DFT results

CuNaSe₃Zr [Pnma, no. 62] by a calculation of effective masses (r2SCAN on HSE06's structure, without spin-orbit coupling) (remark: or more) -> hole mass in the heaviest direction 50 mₑ
Bi2SiO5 [Cmc21] by DFT-r2SCAN -> hole mass in the heaviest direction 5.30 mₑ, holes' distance to the next band at their edge 0.57 eV, electrons' least distance to the next band, among the states near their edge 0.92 eV, holes' least distance to the next band, among the states near their edge 0.44 eV
ordered MoTe₁.₅Se₀.₅ [P3m1, no. 156] by r2SCAN+rVV10 (remark: or more) -> hole mass in the heaviest direction 50 mₑ
Cl₆Cs₂MnSn [P4/mbm, no. 127] by r2SCAN+rVV10 (remark: or more) -> hole mass in the heaviest direction 50 mₑ
Ba₂GaO₆Sb [Fm3̄m, no. 225] by DFT-r2SCAN -> hole mass in the heaviest direction 1.90 mₑ, holes' distance to the next band at their edge 0.00 eV, least vertical distance from the electrons' band to the next, near its edge 4.57 eV, holes' least distance to the next band, among the states near their edge 0.00 eV, distance from the electrons' edge to the other spin's 0.00 eV, distance from the holes' edge to the other spin's 0.00 eV
beta-SbO2 [C2/c] by DFT-r2SCAN -> hole mass in the heaviest direction 6.35 mₑ, holes' distance to the next band at their edge 0.48 eV, electrons' least distance to the next band, among the states near their edge 1.18 eV, holes' least distance to the next band, among the states near their edge 0.37 eV
GeO₄Tl₄ [I4₁/a, no. 88] by DFT-r2SCAN -> hole mass in the heaviest direction 1.50 mₑ, holes' distance to the next band at their edge 0.89 eV, electrons' least distance to the next band, among the states near their edge 0.05 eV, holes' least distance to the next band, among the states near their edge 0.53 eV, distance from the electrons' edge to the other spin's 0.00 eV, distance from the holes' edge to the other spin's 0.00 eV
Na₂Sb₂Th [P3̄m1, no. 164] by r2SCAN+rVV10 -> hole mass in the heaviest direction 0.92 mₑ, holes' distance to the next band at their edge 0.00 eV, electrons' least distance to the next band, among the states near their edge 0.66 eV, holes' least distance to the next band, among the states near their edge 0.00 eV, distance from the electrons' edge to the other spin's 0.00 eV, distance from the holes' edge to the other spin's 0.00 eV
beta-SeSn [Cmcm, no. 63] by DFT-r2SCAN -> hole mass in the heaviest direction 0.50 mₑ, holes' distance to the next band at their edge 1.10 eV, electrons' least distance to the next band, among the states near their edge 2.23 eV, holes' least distance to the next band, among the states near their edge 0.96 eV, mean electron mass within the layers in r2SCAN 1.19 mₑ; vs measured: SeSn (orthorhombic, Pnma): hole mass = 0.15 m_e (density-of-states)
Cl₃CsHg [I4/mmm, no. 139] by r2SCAN+rVV10 -> hole mass in the heaviest direction 0.69 mₑ, holes' distance to the next band at their edge 1.20 eV, electrons' least distance to the next band, among the states near their edge 4.27 eV, holes' least distance to the next band, among the states near their edge 0.87 eV, greatest mass of either carrier in any direction 0.73 mₑ, greater of the two carriers' density-of-states masses 1.51 mₑ
KTe₂Y [R3̄m, no. 166] by r2SCAN+rVV10 -> hole mass in the heaviest direction 2.28 mₑ, holes' distance to the next band at their edge 0.00 eV, electrons' least distance to the next band, among the states near their edge 1.85 eV, holes' least distance to the next band, among the states near their edge 0.00 eV
Cl₂Ge [P4₁2₁2, no. 92] by DFT-r2SCAN -> hole mass in the heaviest direction 11.25 mₑ, holes' distance to the next band at their edge 0.00 eV, electrons' least distance to the next band, among the states near their edge 0.00 eV, holes' least distance to the next band, among the states near their edge 0.00 eV, mean mass of the heavier carrier in r2SCAN 0.73 mₑ, ratio of the heavier carrier's mean mass to the lighter one's in r2SCAN 1.17
hexagonal antiperovskite Ba₃NSb [P6₃/mmc, no. 194] by r2SCAN+rVV10 -> hole mass in the heaviest direction 0.51 mₑ, holes' distance to the next band at their edge 0.22 eV, electrons' least distance to the next band, among the states near their edge 0.00 eV, holes' least distance to the next band, among the states near their edge 0.15 eV, limited density-of-states mass of the electrons 0.75 mₑ
KCrSnSe4 [Pm] by r2SCAN+rVV10 (remark: or more) -> hole mass in the heaviest direction 50 mₑ
Rb2Sn2O3 [R-3m] by r2SCAN+rVV10 -> hole mass in the heaviest direction 0.35 mₑ, holes' distance to the next band at their edge 2.30 eV, electrons' least distance to the next band, among the states near their edge 0.00 eV, holes' least distance to the next band, among the states near their edge 2.20 eV
GaInP₂Sr [P6₃mc, no. 186] by DFT-r2SCAN -> hole mass in the heaviest direction 0.56 mₑ, holes' distance to the next band at their edge 1.17 eV, electrons' least distance to the next band, among the states near their edge 0.25 eV, holes' least distance to the next band, among the states near their edge 1.05 eV